DFT results

Mn diffusion along the Σ7 (111) twist grain boundary in fcc Cu / DFT-PBEsol (remark: the same calculation in r2SCAN missed its lab check) / activation energy including any defect formation (along [3-2-1]): 1.54 eV / activation energy including any defect formation (along [14-5]): 1.54 eV / activation energy in the easiest direction minus the bulk's: -0.48 eV / activation energy in the easiest direction minus the bulk's, plus the segregation energy: -0.50 eV
volume diffusion of sulfur in molybdenum / DFT-PBEsol (remark: the same calculation in r2SCAN missed its lab check) / activation energy including any defect formation: 3.11 eV
Ga diffusing along the Σ11 (113)[1-10] STGB of fcc Ir / DFT (r2SCAN) (remark: this method missed its lab check) / activation energy including any defect formation (along [1-10]): 2.65 eV / activation energy including any defect formation (along [33-2]): 3.72 eV / activation energy in the easiest direction minus the bulk's: -1.30 eV / activation energy in the easiest direction minus the bulk's, plus the segregation energy: -1.65 eV